{"formula": "gaseous NiOF", "case": "name: fluorooxonickel", "xc": "r²SCAN-D4//ωB97X-D3(BJ)", "remark": "not checked against measurements; the double hybrid and the other functionals disagree; a ground state's spin is unsure", "adiabatic ionization energy (AIE) [eV]": 11.61}
{"formula": "3-atom W cluster on Ru(0001), with a full layer of H in fcc hollows", "case": "lowest form found, including any reaction with the surface", "xc": "DFT-PBEsol", "remark": "the same calculation in r2SCAN+rVV10 missed its lab check; it reacts with the surface, and a lower structure may well be missing", "cluster binding energy per atom vs. separated adatoms on the surface (positive = bound) [eV]": 1.75, "formation energy per atom with respect to bulk metal [eV]": 1.54, "cluster binding energy per atom with respect to atoms in vacuum (> 0 if bound) [eV]": 7.61}
{"formula": "gas-phase DEA channel Ta(NH2)3 + e⁻ → Ta(NH2)2⁻ + NH2", "xc": "PBE0-D3(BJ)//ωB97X-D3(BJ)", "remark": "not checked against measurements", "thermochemical onset at 0 K [eV]": 3.96}
{"formula": "dissociation of adsorbed ZnCl into adsorbed Zn and Cl on W(110)", "xc": "harmonic transition-state theory on r²SCAN+rVV10//rev-vdW-DF2", "remark": "the same calculation in rev-vdW-DF2 missed its lab check on barriers; the saddle is mainly another motion than the bond's breaking", "log10 kf(200 °C) in s⁻¹": 12.0, "log10 kf(300 °C) in s⁻¹": 12.0, "log10 kf(400 °C) in s⁻¹": 12.0, "common logarithm of the rate constant of the back reaction in s⁻¹ per site, at 300 °C and unit coverages": 7.3}
{"formula": "dissociation step *CH2NH2 → *CH2 + *NH2 on the (111) facet of Al3Sc terminated by both Al and Sc", "xc": "r²SCAN+rVV10//rev-vdW-DF2", "remark": "the same calculation in rev-vdW-DF2 missed its lab check", "activation energy from the adsorbed reactant [eV]": 1.22}
{"formula": "single N-for-O substitution in an amorphous oxide with cation composition In:Ga:Zn = 5:1:6", "case": "at an O site originally bonded to In at 2.03 Å, Zn at 2.05 Å, In at 2.09 Å, Zn at 2.44 Å", "xc": "DD-PBE0", "remark": "a learned potential made the glass; not checked against measurements, and a related check on crystals missed; a single hole may be bound too weakly; one site in one model", "(0/+1) defect level below the bottom of the conduction band [eV]": 0.45, "(-1/0) defect level below the bottom of the conduction band [eV]": 0.81, "(0/+1) defect level above the top of the valence band [eV]": 2.50, "(-1/0) defect level above the top of the valence band [eV]": 2.14}
{"formula": "the reaction CH2CHC* → CHCHC* + H* on Ir(211)", "xc": "r²SCAN+rVV10//rev-vdW-DF2", "remark": "the same calculation in rev-vdW-DF2 missed its lab check", "activation energy from the adsorbed reactant [eV]": 0.12}
{"formula": "monoclinic (P21/c) HfO2 with Ta on 6.25% of the cation sites and N on 3.12% of the anion sites", "case": "stress-free, one quasi-random Hf30Ta2O62N2 cell", "xc": "HSE06 on r²SCAN+rVV10 geometries", "remark": "not checked against measurements", "highest occupied state relative to that of the ferroelectric Pca2_1 phase (anion alignment) [eV]": -0.08, "conduction band minimum relative to that of the polar Pca21 phase (aligned at the anions) [eV]": -0.15}
{"formula": "pristine (100) surface of TiN", "case": "reaction SiMe2(nBu)(NMe2) → C8H20NSi* + H* (by C-H scission, on the surface's metal atoms; SiMe2(nBu)(NMe2) = butyl(dimethylamino)dimethylsilane), 1.16 nm² cell", "xc": "r²SCAN+rVV10", "remark": "this method missed its lab check on barriers; crowded by its periodic images", "Ea from the adsorbed state [eV]": 1.52, "ΔETS (vs. separated reactants) [eV]": -0.01}
{"formula": "InGaZnO4 in the amorphous state", "case": "In atom (neighbours O at 2.03, 2.10, 2.15, 2.40 and 2.53 Å; H at 1.92 Å; nearest metal Zn at 3.00 Å; 1.92 Å from the defect) at interstitial H (charge -1; as H on metal; nearest metals In at 1.9 Å, In at 2.0 Å, Zn at 3.3 Å, Zn at 3.3 Å and Ga at 3.3 Å)", "xc": "LAK on r²SCAN geometries", "remark": "such values missed their lab check, which had only other elements; a learned potential made the glass; usually not the lowest form at this charge", "C_Q(¹¹⁵In) [MHz]": -260, "η (EFG)": 0.36}
{"formula": "amorphous HfO2 surface bearing 6.7 OH groups per nm²", "case": "reaction O-H* + HfI4 → O-HfI3* + HI at a full inhibitor layer of butanethiol (bound by BuSH + OH* → C4H9S* + H2O; 3.3 per nm²), less one molecule per cell,, 1.19 nm² cell, gas at 10 Pa", "xc": "transition-state theory on rev-vdW-DF2//r²SCAN+rVV10", "remark": "not checked against measurements; an unconfirmed saddle; one patch of a glass that a learned potential made; with estimated vibrations", "Ea(from adsorbed state, 250 °C) in the Arrhenius rate law [eV]": 0.67, "log k (base 10, k in s⁻¹) for the surface reaction from the adsorbed state at 250 °C": 6.6, "log10 of the reverse rate constant in s⁻¹ at 250 °C": 11.1, "lg of the reactive collision probability at the surface at 250 °C": -0.1}
{"formula": "AlSb", "sg": "F-43m", "case": "interstitial Zn", "xc": "r²SCAN+rVV10 with HSE06 band edges", "remark": "a lower state may be missing", "zero-phonon line for electron capture in charge state +1 [eV]": 1.15, "reorganization energy for electron capture by the q = +1 defect [eV]": 0.09, "emission linewidth at 300 K for electron capture by the +1 charge state [eV]": 0.16}
{"formula": "tetragonal (P42/nmc) phase of ZrO2 with cation-site Gd on 3.12% of cation sites and anion-site F on 1.56% of anion sites", "case": "stress-free, one quasi-random Zr31GdO63F cell", "xc": "DFT (LDA)", "remark": "not checked against measurements; 4f levels left out", "calculated band gap Eg (counting any defect levels) [eV]": 3.9}
{"formula": "amorphous Al2O3 bearing 7.2 OH groups per square nanometer", "case": "surface O atom (bonded to 3 Al; accepting an H bond from O; 3.0 Å below the adsorbate-free surface's top heavy atom) beside intact adsorbed BH3, coverage 0.90 per nm²", "xc": "r²SCAN on r²SCAN+rVV10 geometries", "remark": "one small patch, and a learned potential made the glass; the surface is metastable, as it has a lower form; a bond of the surface opens", "Bader charge on O in the ground state [e]": -1.64, "Bader atomic charge q(O) in the core-hole final state, hole charge counted [e]": -0.94}
{"formula": "[Sn(H3SiO4)(OH)3(H2O)2] in aqueous solution", "case": "distorted octahedral, singlet, ligand bound by 1 O, protonated at O ×3; ligand, in any protonation state: silicate", "xc": "ωB97M-V/SMD//B3LYP-D4 with no outer waters", "q_IAO(Sn) [e]": 1.97, "IAO fragment charge of the H3SiO4 ligand [e]": -0.63, "mean IAO charge of the aqua ligands [e]": 0.16, "average OH ligand charge (IAO) [e]": -0.55, "maximum hydrogen IAO charge [e]": 0.442}
{"formula": "monoclinic P21/c Hf0.5Zr0.5O2 doped with 6.25% Si on the cation sites", "case": "clamped to the polar phase's (001) plane at 0% biaxial strain, in its own lowest orientation, one quasi-random Hf15Zr15Si2O64 cell", "xc": "r²SCAN+rVV10", "remark": "the monoclinic phase is strongly distorted", "average dynamical charge of Si, Born (transverse) [e]": 4.13, "average dynamical charge of Hf, Born (transverse) [e]": 5.16, "average dynamical charge of Zr, Born (transverse) [e]": 5.25, "average dynamical charge of O, Born (transverse) [e]": -2.57}